DFT results

We ran PBE+D3(BJ) on W2S3Te [P3m1, #156] and found that its calculated E_g^dir is 1.091 eV.

When SnGeSi4N8 [Pm, #6] (-3% uniaxial strain along [001]) is calculated with GFN1-xTB (tight binding), the calculated E_g^dir is 1.828 eV.